Simulation summary

At the r2SCAN+rVV10 level, a surface Cu atom (bonded to 9 Cu, and to Br of the adsorbate; level with the adsorbate-free surface's top heavy atom; one of 4 alike) beside intact adsorbed HfBr4 on uncovered (111) face of copper (adsorbate coverage of 1.14 per nm²) shows a shortest bond length Cu-Cu of 2.51 Å, a longest bond length Cu-Cu of 2.54 Å and a bond length Cu-Br (to the adsorbate) of 2.85 Å.